Formula	Symmetry	System	Method	Remark	Result	expt.
Pt5Cu7	C2/m	neutral O interstitial, 36-atom cell, Pt-rich	PBEsol	-	formation energy E_f 0.8 eV	-
monoclinic SrPt2InSb(010) surface	P21/m, #11	9.0 Å thick film	LDA	-	E_vac − E_F 4.0 eV	-
tetragonal CrTaC2(110) surface	P4/mmm, #123	10.8 Å thick film	PBEsol	doubtful	density of states within about 0.2 eV of the Fermi energy 0.699 states/eV per atom; DOS spin polarization near E_F -3.22 %; largest local magnetic moment (spin contribution) 1.853 Bohr magnetons	-
triclinic Au2GeBi2(010) surface	P-1, #2	18.0 Å thick film	r2SCAN	-	E_vac − E_F 4.1 eV	-
cubic Nb3Ni	Pm-3n, #223	-	r2SCAN+rVV10	-	density of states within about 0.4 eV of the Fermi energy 1.086 states/eV per atom	-
monoclinic Ca3Ag2F8(001) surface	P2/m, #10	9.6 Å thick film	HSE03+SOC	-	ionization potential (IP) 7.2 eV	-
orthorhombic AuAl(100) surface	Pnma, #62	6.2 Å thick film	LDA	-	computed band-gap energy 0.0 eV	bulk AuAl (phase not stated): band gap = 0 eV (metallic, no gap)
orthorhombic La2Pd4As3Te	C222, #21	Sn-for-As substitution (SnAs) (5-fold site), 1 out of 9	PET-OMat-S (machine-learned potential)	-	substitution energy 0.4 eV	-
rhombohedral ordered Sr0.5Ca0.5F	R-3m, #166	-	HISS	-	K_0 45 GPa	-
Ti4Co	I4/m	(100) surface, 3.5 Å film	PBEsol+DMFT	-	maximum PM-phase persistent d-shell moment 0.239 Bohr magnetons; largest instantaneous d-shell magnetic moment 1.710 Bohr magnetons; mass enhancement m*/m 1.310	-
Cd2ZnHg3S5Te	P1	-	r2SCAN	-	ΔE_f -0.5 eV atom⁻¹	-
SrZn2In	R3m	(11-20) surface, 6.6 Å film	PBEsol	-	surface formation energy 0.8 J/m^2	-
TlSe-type In0.5Ga0.5Se(100) surface	I4/mcm, #140	8.1 Å thick film	TM	-	density of states within about 0.2 eV of the Fermi energy 0.135 states/eV per atom	-
V2CdBr6	-	neutral Br monovacancy (v(Br)) (next to 1 Cd and 2 V) in a sheet, 27-atom supercell	r2SCAN	not the ground state	net spin magnetisation per cell 17 Bohr magnetons; largest local magnetic moment (spin contribution) 2.661 Bohr magnetons	-
tetragonal NaLi2CrO4(100) surface	I-42m, #121	12.5 Å thick film	HISS	-	largest local magnetic moment (spin contribution) 0.881 Bohr magnetons	-
monoclinic In2GaP2Sb(010) surface	Cm, #8	6.3 Å thick film	r2SCAN+SOC	-	conduction band minimum below the vacuum level 4.5 eV	-
triclinic MnI4	P-1, #2	neutral I monovacancy (VI) (1-fold site), 30-atom supercell	HSE06	doubtful: the k-mesh, or the interpolation on it, may be too coarse	computed width of the largest electronic gap close to E_F 0.300 eV	-
tetragonal ordered Zr0.5Ti0.5O2(100) surface	P-421m, #113	9.4 Å thick film	HSE06	-	conduction band minimum below the vacuum level 3.9 eV	-
tetragonal NbNi2Si2	I4/mmm, #139	Al-for-Ni substitution (AlNi), 1 out of 10	r2SCAN	-	density of states within about 0.4 eV of the Fermi energy 0.397 states/eV per atom	-
cubic MgRhCuSn(110) surface	F-43m, #216	11.1 Å thick film	HSE06	-	computed band-gap energy 0.0 eV	-
ThNI	-	sheet	HISS+SOC	-	computed width of the largest electronic gap close to E_F 4.207 eV; computed energy gap between occupied and unoccupied states 4.207 eV	-
monoclinic ordered Hf0.75Zr0.25S0.5Se1.5	Pm, #6	free-standing 2D crystal, 2L	HISS	-	ionization potential (IP) 6.6 eV	-
monoclinic zinc tungstate(010) surface	P21/c, #14	11.7 Å thick film	PET-OMat-S (machine-learned potential)	-	surface formation energy 0.4 J/m^2	-
monoclinic Cu2ZnSiS2Te2	C2, #5	Se-for-S substitution (SeS), 1 out of 8	HSE06	doubtful: it includes the strain energy of another functional's geometry	substitution energy 0.2 eV	-